Task: estimate the GW (G0W0 from HSE06) result for AgCNSe [Pnnm] (lattice fixed to that of AgCNS).
Answer: calculated E<sub>g</sub> 3.71 eV

Q: What does MACE-MPA-0 (machine-learned potential) give for Al<sub>4</sub>LaNb [F-43m] (remark: without LO-TO splitting)?
A: The highest-frequency Γ mode without LO–TO splitting is 409 cm⁻¹.

Task: estimate the MS1 result for Pb<sub>2</sub>PdPt<sub>2</sub> [R-3m].
Answer: ΔH<sub>f</sub> -0.14 eV atom⁻¹

Q: What does HSE06+BSE give for O<sub>6</sub>SrV<sub>2</sub> [C2/m]?
A: The binding energy E<sub>b</sub> of the lowest-energy direct exciton is 1.311 eV, the energy of the first bright exciton is 3.351 eV and the refractive index at λ = 589 nm from the Bethe–Salpeter equation is 2.339.

Q: What does r²SCAN+D3(BJ) give for ORb<sub>2</sub>Se<sub>2</sub>Zn<sub>2</sub> [C2/m] (+2% axial strain in the [100] direction)?
A: The static dielectric constant is 9.1.

Task: estimate the DFT (LDA) result for Co<sub>4</sub>Ge<sub>5</sub>Si<sub>3</sub> [P-43m].
Answer: V/N 13.5 Å^3/atom

Q: What does DFT-r2SCAN give for SSe<sub>4</sub>Zn<sub>5</sub> [R3m] (biaxial ε<sub>∥</sub> = -1.2%, (11-20) plane)?
A: The V/N is 21.8 Å^3/atom.

Q: What does HSE06+BSE give for Br<sub>2</sub>O<sub>2</sub>Pb<sub>2</sub>Zn [C2/m]?
A: The refractive index at λ = 589 nm from the Bethe–Salpeter equation is 2.586.

Q: What does HSE12 give for AlCTaZr [P-3m1] (remark: doubtful: it includes the strain energy of another functional's geometry)?
A: The energy difference ΔE with respect to the P63mc phase is 40.39 meV atom⁻¹.

Task: estimate the DFT-PBEsol result for CoFe<sub>3</sub>Mn<sub>2</sub> [P4/mmm] (pressure: 5 GPa) (remark: doubtful: the average over energy may be far from the value at the Fermi level itself, and can even change the other way).
Answer: DOS within ~0.2 eV of E<sub>F</sub> 1.232 states/eV per atom

Task: estimate the OFR2 result for NbRhSn [F-43m] (-0.75% axial strain in the [111] direction).
Answer: E<sub>strain</sub> 0.726 meV atom⁻¹ and σ (uniaxial, tension positive) -1.456 GPa

Q: What does DFT-PBEsol give for CuRhTi<sub>4</sub> [Cmmm] (remark: without LO-TO splitting)?
A: The highest-frequency Γ mode without LO–TO splitting is 318 cm⁻¹.

Task: estimate the DFT (LDA) result for Cs2K2ZnBi2 [R-3m].
Answer: V/N 44.5 Å^3/atom

Q: What does DFT-r2SCAN give for BIn<sub>4</sub>Sb<sub>5</sub> [Imm2] (biaxial ε<sub>∥</sub> = -0.5%, (001) plane)?
A: The calculated E<sub>g</sub> is 0.00 eV.

Q: What does TASK give for As<sub>4</sub>CdGa<sub>2</sub>Si [I-42m]?
A: The m<sub>e</sub>* is 0.09 m_e.

Q: What does r²SCAN+D3(BJ) give for LuO<sub>4</sub>W [P2/c] (biaxial ε<sub>∥</sub> = +2.4%, (010) plane)?
A: The DOS within ~0.4 eV of E<sub>F</sub> is 0.445 states/eV per atom, the E<sub>strain</sub> is 12.29 meV atom⁻¹ and the direction-averaged in-plane stress σ<sub>ip</sub> (positive for tension) is 6.820 GPa.

Q: What does MS-PBEl give for Ba4SrTe5 [R-3m] (+1.2% uniaxial strain along [0001])?
A: The E<sub>strain</sub> is 0.605 meV atom⁻¹ and the σ (uniaxial, tension positive) is 0.398 GPa.

Task: estimate the DFT-PBEsol result for VZn [P21/m].
Answer: room-temperature resistivity 32.9 μΩ·cm

Q: What does DFT-r2SCAN give for Be<sub>2</sub>Cd<sub>2</sub>HgTe<sub>5</sub> [R3m] (remark: without LO-TO splitting)?
A: The highest-frequency Γ mode without LO–TO splitting is 468 cm⁻¹.

Task: estimate the vdW-DF2 result for Al<sub>5</sub>AsSb<sub>4</sub> [Imm2] (pressure: 2 GPa).
Answer: calculated minimum vertical band gap 0.870 eV

Q: What does DFT-r2SCAN give for HgMgO<sub>2</sub> [R-3m]?
A: The m<sub>e</sub>* is 0.45 m_e.

Q: What does vdW-DF give for In<sub>2</sub>Ir<sub>2</sub>La [I4/mmm] (remark: doubtful: it includes the strain energy of another functional's geometry)?
A: The ΔH<sub>f</sub> is -0.20 eV atom⁻¹.

Task: estimate the r²SCAN+D3(BJ) result for 3R-InSe (-1% axial strain in the [1-100] direction).
Answer: frequency of the lowest Γ-point optical mode (negative values denote imaginary frequencies) 40.26 cm⁻¹

Task: estimate the DFT-r2SCAN result for AlNTi<sub>2</sub> [R3m].
Answer: ΔH<sub>f</sub> -1.27 eV atom⁻¹